formula & space group & theory & relative weight of the Wigner coherence term in κ$_{lat}$ at 300 K (BTE with the HSE06 hybrid functional) [%] & max/min LTC anisotropy at 300 K (DFT-HSE06 + BTE) & smallest eigenvalue of κ$_{lat}$ (HSE06, phonon BTE, T = 300 K) [W m-1 K-1] & HSE06 average phonon linewidth-to-frequency ratio at 300 K [%] & κ$_l$,avg (HSE06, T = 300 K) [W m-1 K-1] \\
\hline
Cd$_6$PtO$_8$ & #225 & Boltzmann equation in the hybrid HSE06 & 8.46 & 1.00 & 4.70 & 4.1 & 4.7 \\